Computed values

At the ωB97M-V/C-PCM//B3LYP-D4 level, the aqueous cleavage of the B-O bond of BF2-OSi(OH)3 (a cluster model of borosilicate glass) by OH⁻ (3 further explicit waters, etchant at 1 mol/L, associative path) (remark: this method missed its lab check; no saddle was found, so a constrained structure stands in for it) shows a ΔG_TS2 relative to the free reactants (B-O breaking, T = 25 °C) of -18.1 kJ/mol.